Computed values

With PBEsol + Landauer transport, we obtain for Cu substituting for Al at the Σ3 (111)[1-10] symmetric tilt grain boundary in CsCl-type RuAl (6.49 solute atoms per nm²) (remark: the same calculation in r2SCAN missed its lab check on pure metals' clean boundaries; may not be converged) a solute contribution to the specific grain boundary resistance of -0.49 fΩ m², an AR of 1.01 fΩ m², a mean reflection coefficient for electrons of 58.4 % and an area-normalized Landauer conductance of 0.5769 ×10¹⁵ S/m².
With optB88-vdW//r²SCAN+rVV10, we obtain for the reaction [C4H9S]* + MoCl5 → Cl* + [C4H9S]MoCl4 at a full inhibitor layer of butanethiol (bound by BuSH → C4H9S* + H*; 0.7 per nm²) on dried non-crystalline SiO₂ featuring exposed, strained Si sites and free OH groups at an areal density of 1.4 nm⁻² (A = 1.45 nm² per cell) (remark: not checked against measurements; one patch of a glass that a learned potential made; the slab has a lower form) an energy change of reaction from isolated reactants to adsorbed products of -1.01 eV and a net reaction energy with reactants and products at infinite separation of -0.19 eV.